Calculated properties

[r2SCAN] CuScAlSe2Te2 [C2]: mass per unit volume = 4.654 g/cm3, mean NN distance = 2.461 Å, a = 7.413 Å, lattice parameter b = 12.52 Å, unit-cell parameter c = 5.545 Å, conventional unit-cell parameter β = 130.5 deg
[r2SCAN+SOC] hcp nickel, +0.75% shear strain between [0001] and [1-100]: electronic density of states near the Fermi level (within about 0.2 eV) = 1.513 states/eV per atom, largest single-site spin moment (m_max) = 0.718 Bohr magnetons, largest magnitude of the atomic orbital moment μL = 0.053 Bohr magnetons [experiment: unstrained Ni (fcc, Fm-3m): ordered moment 0.6 μB (for Ni, 0 K, neutron diffraction)]